[rev-vdW-DF2] elementary step Ta((CH3)3CN)(NH2)* → Ta(NH2)* + (CH3)3CN* over ε-TaN(10-11) with N termination: Ta-N distance in the transition state (breaking bond) = 3.33 Å, magnitude of the transition state's imaginary frequency (rigid slab) = 57 cm-1, net Bader charge on the adsorbate in the transition state = 0.00 e, zero-point correction to the forward barrier = -0.05 eV